Within r²SCAN, the C_Si-Hᵢ associate in 4H-SiC (4H polytype, charge 0, Cs symmetry, atom: the defect's H, with 1 C as neighbours) is found to have a largest eigenvalue of the on-site force-constant matrix (all other atoms held fixed) of 27.4 eV/Å², a second-largest eigenvalue of the single-atom Hessian (all other atoms frozen) of 3.35 eV/Å², a self-force constant along the softest principal axis with the rest of the lattice frozen of 3.21 eV/Å² and a harmonic zero-point energy difference (H minus D) of 81 meV.

Within r²SCAN, the Zr_Si-Hᵢ associate in alpha-quartz SiO₂ in P3₂21, trigonal (charge +1, C1 symmetry, atom: the defect's H, with 1 O as neighbours) is found to have a largest eigenvalue of the on-site force-constant matrix (all other atoms held fixed) of 37.8 eV/Å², a second-largest eigenvalue of the single-atom Hessian (all other atoms frozen) of 4.71 eV/Å², a self-force constant along the softest principal axis with the rest of the lattice frozen of 1.43 eV/Å² and a harmonic zero-point energy difference (H minus D) of 87 meV.

The N_Si-Zn_Si associate in Si (charge -1, C3v symmetry, atom: the defect's N, with 3 Si as neighbours) was studied in r²SCAN, where its largest eigenvalue of the on-site force-constant matrix (all other atoms held fixed) equals 17.1 eV/Å², its second-largest eigenvalue of the single-atom Hessian (all other atoms frozen) equals 16.8 eV/Å² and its self-force constant along the softest principal axis with the rest of the lattice frozen equals 5.46 eV/Å².

The C_Al-N_O associate in α-Al₂O₃ (charge 0, C1 symmetry, atom: the defect's C, with 1 N and 2 O as neighbours) was studied in r²SCAN, where its largest eigenvalue of the on-site force-constant matrix (all other atoms held fixed) equals 70.3 eV/Å², its second-largest eigenvalue of the single-atom Hessian (all other atoms frozen) equals 44.7 eV/Å² and its self-force constant along the softest principal axis with the rest of the lattice frozen equals 23.6 eV/Å².